Computed values

| formula | space group | system | method | remark | result |
|---|---|---|---|---|---|
| YLuSi2O7 | C2 | -1.6% biaxial strain in the (001) plane | vdW-DF2 | - | reciprocal of the direction-averaged inverse hole effective mass 2.916 m_0 |
| Mg3ZnS4 | Pm-3m | - | DFT-PBEsol | without LO-TO splitting | highest-frequency Γ mode without LO–TO splitting 316 cm⁻¹ |
| CaMgZnN2 | P2/c | - | DFT-PBE | - | ρ 4.025 g/cm^3; mean nearest-neighbour (NN) spacing 2.191 angstrom; lattice constant a 6.109 angstrom; b-axis length 7.015 angstrom; c 6.075 angstrom; conventional unit cell angle β 90.13 degrees |
| α-CdSO4 | Pmn21 | - | AM05 | without LO-TO splitting | highest-frequency Γ mode without LO–TO splitting 1093 cm⁻¹ |